Crystal	System	Method	Remark	Result
aqueous Hf(OH)3-OHf(OH)3 + HF reaction (Hf–O cleavage, HfO2 cluster model)	3 additional explicit waters, etchant concentration 1 mol L⁻¹, via initial coordination of the entering ligand to the metal, not the lowest route located	LC-ωPBE-D3(BJ)/SMD//B3LYP-D4	this method missed its lab check; the metal has fewer neighbors than in many solids, so may react far more easily than its film; the metal may hold too few waters; ωB97M-V's barriers on metals are below measured ones; forms with a further bridge, which can be much lower, were left out	effective activation Gibbs energy at 25 °C (maximum rise above the lowest preceding minimum, reactants included) 57.1 kJ/mol
Si nitride Si-N scission by H3PO4 (SiF3-NHSiF3 cluster, aqueous phase)	explicit solvation by 3 further H2O, 1 mol dm⁻³ etchant, by an associative mechanism	ωB97M-V/C-PCM//B3LYP-D4	this method missed its lab check; ωB97M-V's Si-N barriers are far below those from measured etch rates	effective activation Gibbs energy at 25 °C (maximum rise above the lowest preceding minimum, reactants included) 45.1 kJ/mol; base-10 logarithm of the per-bond Eyring rate in s⁻¹ at 25 °C and an etchant concentration of 1 mol L⁻¹ 4.9
Si–N bond cleavage by F⁻ in the silicon nitride cluster model Si(NH2)2(OH)-NHSiH3 in aqueous solution	with 2 extra explicit water molecules and 1 M etchant, via an associative route other than the lowest route identified	LC-ωPBE-D3(BJ)/SMD//B3LYP-D4	this method missed its lab check; ωB97M-V's Si-N barriers are far below those from measured etch rates	effective activation Gibbs energy at 25 °C (maximum rise above the lowest preceding minimum, reactants included) 68.5 kJ/mol
Si(CH2CH2CF3)(CH3)2-OSiH3 cluster (model of a silylated oxide or low-k film) undergoing Si-O bond scission by H3O⁺ acid hydrolysis in water	adduct-free direct alternative to the lowest reaction path identified, at 1 M etchant with 3 more explicit waters	PBE0-D3(BJ)/SMD//B3LYP-D4	this method missed its lab check; probably too high, as the hydronium must stay beside the bond	effective activation Gibbs energy at 25 °C (maximum rise above the lowest preceding minimum, reactants included) 112.8 kJ/mol
silicon nitride wet-etch step in which two HF molecules cleave the Si-N bond of the model cluster Si(NHSiH3)(OH)2-NHSiH3 in water	explicit solvation by 3 extra waters, 1 molar etchant in preassociated form, associative channel, distinct from the lowest channel identified	PBE0-D3(BJ)/SMD//B3LYP-D4	this method missed its lab check; ωB97M-V's Si-N barriers are far below those from measured etch rates	effective activation Gibbs energy at 25 °C (maximum rise above the lowest preceding minimum, reactants included) 51.6 kJ/mol
the aqueous cleavage of the Si-O bond of Si(CH3)3-OH (a cluster model of a low-k organosilicate) by OH⁻	3 further explicit waters, etchant at 1 mol/L, associative path	PBE0-D3(BJ)/SMD//B3LYP-D4	this method missed its lab check	effective activation Gibbs energy at 25 °C (maximum rise above the lowest preceding minimum, reactants included) 82.4 kJ/mol; base-10 logarithm of the per-bond Eyring rate in s⁻¹ at 25 °C and an etchant concentration of 1 mol L⁻¹ -1.6
reaction of aqueous HF plus H3O⁺ that breaks the Ge–N bond in a GeF3-NH2 cluster representing the oxidized surface of germanium nitride	explicit solvation by 3 extra waters, 1 molar etchant in preassociated form, associative channel, distinct from the lowest channel identified	ωB97M-V/C-PCM//B3LYP-D4	this method missed its lab check; rough, as a constrained structure stands in for a saddle	effective activation Gibbs energy at 25 °C (maximum rise above the lowest preceding minimum, reactants included) 108.3 kJ/mol
breaking of the Si-Ge bond in a cluster model of SiGe, Si(GeH3)(OH)F-GeH3, on reaction with F⁻ in the aqueous phase	explicit solvation by 3 further H2O, 1 mol dm⁻³ etchant, by an associative mechanism	LC-ωPBE-D3(BJ)/SMD//B3LYP-D4	this method missed its lab check; ωB97M-V's barriers for Ge and SiGe are far above those from measured etch rates	effective activation Gibbs energy at 25 °C (maximum rise above the lowest preceding minimum, reactants included) 54.3 kJ/mol; base-10 logarithm of the per-bond Eyring rate in s⁻¹ at 25 °C and an etchant concentration of 1 mol L⁻¹ 3.3
aqueous cleavage of the Si-O bond of Si(SiH3)3-OH (a cluster model of silicon) by water (helped by H3PO4)	3 extra explicit H2O, [etchant] = 1 M, direct route, no adduct	r2SCAN-D4/SMD//B3LYP-D4	this method missed its lab check	effective activation Gibbs energy at 25 °C (maximum rise above the lowest preceding minimum, reactants included) 76.5 kJ/mol; base-10 logarithm of the per-bond Eyring rate in s⁻¹ at 25 °C and an etchant concentration of 1 mol L⁻¹ -0.6
F⁻ attack on B(OH)2–OSi(OH)3 with B–O bond rupture in water (molecular model of borosilicate glass)	no extra explicit waters, [etchant] = 1 mol/L, by an associative mechanism	ωB97M-V/C-PCM//B3LYP-D4	this method missed its lab check; with so few waters the barrier may be far off	effective activation Gibbs energy at 25 °C (maximum rise above the lowest preceding minimum, reactants included) 91.8 kJ/mol; base-10 logarithm of the per-bond Eyring rate in s⁻¹ at 25 °C and an etchant concentration of 1 mol L⁻¹ -3.3
the aqueous oxidation of the Si-Si bond of SiF3-SiH3 (a cluster model of silicon) by H2SO5	3 further explicit waters, etchant at 1 mol/L, its parts already together, multistep oxidation	ωB97M-V/C-PCM//B3LYP-D4	this method missed its lab check	effective activation Gibbs energy at 25 °C (maximum rise above the lowest preceding minimum, reactants included) 88.7 kJ/mol; log10 k (Eyring, per bond, k in s⁻¹, 25 °C, 1 M preassociated etchant) -2.7
Si(OSiH3)2(CH3)–OSiH3 + H3PO4·H3O⁺ (aqueous Si–O cleavage, low-k OSG cluster model)	direct reaction with 1 M pre-associated etchant without forming an adduct, 3 extra explicit solvent waters	r2SCAN-D4/SMD//B3LYP-D4	this method missed its lab check	effective activation Gibbs energy at 25 °C (maximum rise above the lowest preceding minimum, reactants included) 81.1 kJ/mol; log10 k (Eyring, per bond, k in s⁻¹, 25 °C, 1 M preassociated etchant) -1.4